Computed values

Crystal  Space group  System  Theory  Remark  Result
monoclinic nickel diphosphide  -  +1.6% biaxial strain in the (100) plane  MACE-MPA-0+D3(BJ) (machine-learned potential)  without LO-TO splitting  top zone-centre optical mode 364 1/cm
CeCu2Ge2  No. 139  (001) in-plane biaxial strain of +1.5%  GGA-PBE  -  magnetization M 0.1 μ_B/atom
Cu2SeP  R-3m  -  MACE-MPA-0 (machine-learned potential)  -  G$_{VRH}$ 16.54 GPa; VRH-averaged elastic modulus E 46.72 GPa; elastic constant C$_{11}$ 117.2 GPa; elastic constant C$_{12}$ 77.20 GPa; elastic constant C$_{13}$ 78.18 GPa; elastic constant C$_{33}$ 103.0 GPa
HfZrS$_4$  -  2D slab  r²SCAN  -  calculated band gap 1.6 eV
HfZrGe2O8  I-4  +2% biaxial strain in the (001) plane  SevenNet-0 (machine-learned potential)  -  mean atomic volume 11 Å³ per atom
rubidium tin bromide  Pm$\bar{3}$m, no. 221  +0.5% biaxial strain in the (111) plane  PBE+D3(BJ)+SOC  doubtful: the gap is so narrow that the bands may be inverted  average electron effective mass 0.06 mₑ
PbSiGe$_2$  P3m1, no. 156  +1.6% biaxial strain in the (0001) plane  GGA-PBEsol  -  mean atomic volume 27 Å³ per atom
V3Ag4Si6  I4/mmm  -  GGA-PBE  -  enthalpy of formation 0.1 eV/atom
CeAg2P2  P4/nmm, tetragonal  -  revPBE  -  magnetization M 0.2 μ_B/atom
AlIn$_3$NSb$_3$  R3m, no. 160  -  optB86b-vdW  -  calculated band gap 0.0 eV
Mo$_3$CrN$_4$  C2/m, no. 12  at 10 GPa  GGA-PBEsol  -  electronic density of states near the Fermi level (within about 0.4 eV) 0.526 states/eV per atom; maximum atom-resolved spin moment 0.797 μB
nickel cobalt sulfide  Fd$\bar{3}$m, no. 227  -  GGA-PBE  -  electronic density of states near the Fermi level (within about 0.4 eV) 0.531 states/eV per atom
CdHg$_3$Zn$_2$Te$_6$  P3m1, no. 156  -  r²SCAN  doubtful: the gap is so narrow that the bands may be inverted  average electron effective mass 0.03 mₑ
Janus SnSSe  P3m1, no. 156  +0.5% biaxial strain in the (0001) plane  PBE+D3(BJ)  -  mean atomic volume 24 Å³ per atom
FeCo$_3$B$_4$  Pm, no. 6  -  GGA-PBE  -  enthalpy of formation -0.4 eV/atom
MgZnO$_2$  R$\bar{3}$m, no. 166  +2% uniaxial strain along [0001]  rigid-ion Morse (force field)  -  strain-induced change in total energy 3.279 meV atom⁻¹; uniaxial stress (tension positive) 5.711 GPa
LuScAl4O8  C2/m  -  PET-OMat-S (machine-learned potential)  -  G$_{VRH}$ 56.66 GPa; VRH-averaged elastic modulus E 151.7 GPa
Sr$_2$InPO$_6$  Fm$\bar{3}$m, no. 225  -  r²SCAN  doubtful  hole eff. mass (directional harmonic avg.) 1.067 mₑ
KLaZr$_2$O$_6$  Fm$\bar{3}$m, no. 225  -  LDA+U  -  mean atomic volume 14 Å³ per atom
LaTaO4  I-4m2  +1% uniaxial strain along [110]  PW91  -  calculated band gap 2.4 eV
niobium pentabromide  I4/m, no. 87  -  r²SCAN  -  average electron effective mass 1.04 mₑ
ScGa2In3N6  C2/m  +3% uniaxial strain along [001], other dimensions held  mBJ  -  hole eff. mass (directional harmonic avg.) 0.702 mₑ
Ir$_2$GeSi  Pmn2$_1$, no. 31  -  PW91  -  enthalpy of formation -0.4 eV/atom
Ba2CuB6O12  R-3, rhombohedral  -  rev-vdW-DF2  -  magnetization M 0.0 μ_B/atom